Computed values

Q: What does derived from G₀W₀@HSE06 give for Li9(CN2)4(N3) (I-4)?
A: The E_g(G0W0) − E_g(HSE06) is 1.98 eV.

Task: estimate the r²SCAN result for the scandium nickel phosphide ScNiP (Pnma).
Answer: calculated bandgap 0.00 eV

Q: What does r²SCAN give for tetragonal BiOI (P4/nmm)?
A: The ε_elec from r2SCAN is 6.86.

Task: estimate the r2SCAN with independent particles and G0W0's gap, where absorption reaches 1 per μm result for AlGe2O5(OH) (Pnma) (gap: G0W0, wavelength: 589, thickness: 500) (remark: 0.60 eV above the gap).
Answer: photon energy at which the absorption coefficient reaches 1 μm⁻¹ 6.02 eV